[harmonic transition-state theory on r2SCAN+rVV10//rev-vdW-DF2] the reaction Ir(acac)3* → Ir(CH3C(O)CC(CH3)O)(acac)2* + H* on Ir(211) precovered with 5.5 CH3 per nm², 1.82 nm² cell, acac: acetylacetonate (remark: the same calculation in rev-vdW-DF2 missed its lab check on clean surfaces' barriers; may be too fast, as any rise to the separated fragments isn't counted): log10(k_f/s⁻¹) at 200 °C = 4.7, log10(k_f/s⁻¹) at 300 °C = 6.2, log10(k_f/s⁻¹) at 400 °C = 7.3
[harmonic transition-state theory on optB88-vdW//rev-vdW-DF2] the reaction CH3CH2I* → C2H5* + I* on Mo(110) precovered with 2.7 CH2CHCH2 per nm², 1.12 nm² cell (remark: the same calculation in rev-vdW-DF2 missed its lab check on clean surfaces' barriers): log10(k_f/s⁻¹) at 200 °C = 10.9, log10(k_f/s⁻¹) at 300 °C = 11.2, log10(k_f/s⁻¹) at 400 °C = 11.5, base-10 logarithm of the per-site reverse rate constant in s⁻¹ at 300 °C and unit coverages = -5.3
[harmonic transition-state theory on RPBE//rev-vdW-DF2] reaction HCHO* → HCO* + H* on Ru(0001) precovered with 1.3 DMPD per nm², 1.59 nm² cell, dmpd: 2,4-dimethylpentadienyl: log10(k_f/s⁻¹) at 200 °C = 11.9, log10(k_f/s⁻¹) at 300 °C = 12.2, log10(k_f/s⁻¹) at 400 °C = 12.4
[harmonic transition-state theory on r2SCAN+rVV10//rev-vdW-DF2] the reaction Al(CH3CH(CH2)CH3)Br* → AlBr* + CH3CH(CH2)CH3* on Al-terminated D023-ZrAl3(110) (remark: the same calculation in rev-vdW-DF2 missed its lab check on barriers): log10(k_f/s⁻¹) at 200 °C = 7.6, log10(k_f/s⁻¹) at 300 °C = 8.4, log10(k_f/s⁻¹) at 400 °C = 9.0, base-10 logarithm of the per-site reverse rate constant in s⁻¹ at 300 °C and unit coverages = 11.7
[harmonic transition-state theory on RPBE//rev-vdW-DF2] SiCl4* → SiCl3* + Cl* step on CoSi2(111) with Si termination and 3.4 Cp per nm² preadsorbed, 1.49 nm² cell (remark: the barrier may be too high, as the path starts above the reactants' lowest state; the surface itself rearranges; the layer rearranges into a higher form than its reference, and a lower one may exist; the search may have missed a lower arrangement of the layer; the barrier may be too low, as DFT didn't follow the whole path; may be too fast, as any rise to the separated fragments isn't counted; the reactant is unbound in this method, so this means little): log10(k_f/s⁻¹) at 200 °C = -8.0, log10(k_f/s⁻¹) at 300 °C = -4.3, log10(k_f/s⁻¹) at 400 °C = -1.6
[harmonic transition-state theory on r2SCAN+rVV10//rev-vdW-DF2] decomposition SiH3OCH(CH3)2* → CH3CH(CH3)O* + SiH3* on Si/Ti-terminated C54-structured TiSi2(131) (axes a < b < c) (remark: the same calculation in rev-vdW-DF2 missed its lab check on barriers; no saddle, as the path falls straight to the products): log10(k_f/s⁻¹) at 200 °C = 12.6, log10(k_f/s⁻¹) at 300 °C = 12.7, log10(k_f/s⁻¹) at 400 °C = 12.7, base-10 logarithm of the per-site reverse rate constant in s⁻¹ at 300 °C and unit coverages = 4.8, log10 γ at 300 °C, γ = reaction probability per gas-surface collision = 0.0
[harmonic transition-state theory on r2SCAN+rVV10//rev-vdW-DF2] H loss from Ni(CH2CHCH2)2* to give Ni(CH2CHCH2)(CH2CCH2)* and H* on the Si-terminated (111) facet of NiSi2 already carrying 15.6 Ni adatoms per nm², 1.15 nm² cell (remark: the same calculation in rev-vdW-DF2 missed its lab check on clean surfaces' barriers; an adsorbed state may be short-lived; may be too fast, as any rise to the separated fragments isn't counted): log10(k_f/s⁻¹) at 200 °C = 4.5, log10(k_f/s⁻¹) at 300 °C = 6.0, log10(k_f/s⁻¹) at 400 °C = 7.0
[harmonic transition-state theory on rev-vdW-DF2] CH3N(CH3)CH2C(CH3)O* dissociation to CH3N(CH3)CH2C(CH2)O* and H* on NiSi(010) with mixed Ni/Si termination (indexed with b < a < c) (remark: this method missed its lab check on barriers): log10(k_f/s⁻¹) at 200 °C = 0.7, log10(k_f/s⁻¹) at 300 °C = 2.8, log10(k_f/s⁻¹) at 400 °C = 4.3, base-10 logarithm of the per-site reverse rate constant in s⁻¹ at 300 °C and unit coverages = 6.4, log10 γ at 300 °C, γ = reaction probability per gas-surface collision = 0.0
[harmonic transition-state theory on RPBE//rev-vdW-DF2] reaction Ru(Me-amd)2(CO)2* → Ru(Me-amd)(CO)2* + Me-amd* on Al-terminated RuAl(100) precovered with 22.3 Ru per nm², 1.61 nm² cell, Me-amd: N,N'-dimethylacetamidinate (remark: an adsorbed state may be short-lived; the surface itself rearranges; the layer rearranges into a higher form than its reference, and a lower one may exist; the search may have missed a lower arrangement of the layer; no saddle, as the path falls straight to the products; may be too fast, as any rise to the separated fragments isn't counted): log10(k_f/s⁻¹) at 200 °C = 13.0, log10(k_f/s⁻¹) at 300 °C = 13.1, log10(k_f/s⁻¹) at 400 °C = 13.1
[harmonic transition-state theory on r2SCAN+rVV10//rev-vdW-DF2] step AlCl(ad) + H(ad) → Al(ad) + HCl(ad) on the Al termination of Ni2Al3(10-11) (remark: the same calculation in rev-vdW-DF2 missed its lab check on barriers; probably too high; only an estimate, as no saddle converged): log10 of the forward rate constant in site⁻¹ s⁻¹ at 200 °C and unit coverages = -12.0, log10 of the forward rate constant in site⁻¹ s⁻¹ at 300 °C and unit coverages = -7.4, log10 of the forward rate constant in site⁻¹ s⁻¹ at 400 °C and unit coverages = -4.1, base-10 logarithm of the per-site reverse rate constant in s⁻¹ at 300 °C and unit coverages = 9.7
[harmonic transition-state theory on r2SCAN+rVV10//rev-vdW-DF2] Rh(CH2CHCH2)3* → Rh(CH2CHCH2)2* + CH2CHCH2* on Rh(111) precovered with 10.2 O atoms/nm², 1.57 nm² cell (remark: the same calculation in rev-vdW-DF2 missed its lab check on clean surfaces' barriers; an adsorbed state may be short-lived; the path may rise further; only an estimate, as no saddle converged; the slab's lower magnetic state isn't used; may be too fast, as any rise to the separated fragments isn't counted): log10(k_f/s⁻¹) at 200 °C = 10.6, log10(k_f/s⁻¹) at 300 °C = 10.9
[harmonic transition-state theory on r2SCAN+rVV10//rev-vdW-DF2] surface reaction AlHF_ads → AlH_ads + F_ads on single-crystal Pt(111) (remark: the same calculation in rev-vdW-DF2 missed its lab check on barriers; the saddle has no imaginary mode on a rigid slab): log10(k_f/s⁻¹) at 200 °C = -3.7, log10(k_f/s⁻¹) at 300 °C = -0.9, log10(k_f/s⁻¹) at 400 °C = 1.0, base-10 logarithm of the per-site reverse rate constant in s⁻¹ at 300 °C and unit coverages = 11.2
[harmonic transition-state theory on optB88-vdW//rev-vdW-DF2] reaction HfH(cyclo[CCHCHCHCH])Cp(NH)Cl* → HfHCp(NH)Cl* + cyclo[CCHCHCHCH]* on Hf/N-terminated HfN(100) (remark: the same calculation in rev-vdW-DF2 missed its lab check on barriers; the saddle has no imaginary mode on a rigid slab): log10(k_f/s⁻¹) at 200 °C = -5.9, log10(k_f/s⁻¹) at 300 °C = -2.6, log10(k_f/s⁻¹) at 400 °C = -0.4, base-10 logarithm of the per-site reverse rate constant in s⁻¹ at 300 °C and unit coverages = 1.9
[harmonic transition-state theory on optB88-vdW//rev-vdW-DF2] the reaction NH2* + O* → NH* + OH* on Si-terminated Mo5Si3(110) (remark: the same calculation in rev-vdW-DF2 missed its lab check on barriers): log10 of the forward rate constant in site⁻¹ s⁻¹ at 200 °C and unit coverages = -6.1, log10 of the forward rate constant in site⁻¹ s⁻¹ at 300 °C and unit coverages = -2.8, log10 of the forward rate constant in site⁻¹ s⁻¹ at 400 °C and unit coverages = -0.4, base-10 logarithm of the per-site reverse rate constant in s⁻¹ at 300 °C and unit coverages = 1.6
[harmonic transition-state theory on RPBE//rev-vdW-DF2] the reaction Me-amd* + H2O* → HMe-amd* + OH* on Co(0001), HMe-amd: N,N'-dimethylacetamidine, Me-amd: N,N'-dimethylacetamidinate: log10 of the forward rate constant in site⁻¹ s⁻¹ at 200 °C and unit coverages = 5.8, log10 of the forward rate constant in site⁻¹ s⁻¹ at 300 °C and unit coverages = 6.7, log10 of the forward rate constant in site⁻¹ s⁻¹ at 400 °C and unit coverages = 7.3, base-10 logarithm of the per-site reverse rate constant in s⁻¹ at 300 °C and unit coverages = 10.6
[harmonic transition-state theory on RPBE//rev-vdW-DF2] reaction Al(N(CH3)2)(dmap)* → Al(N(CH3)2)* + dmap* on Al/Cu-terminated η2-CuAl(001) (axes b < c < a), dmap: 1-dimethylamino-2-propoxide: log10(k_f/s⁻¹) at 200 °C = -1.5, log10(k_f/s⁻¹) at 300 °C = 1.3, log10(k_f/s⁻¹) at 400 °C = 3.3, base-10 logarithm of the per-site reverse rate constant in s⁻¹ at 300 °C and unit coverages = 4.4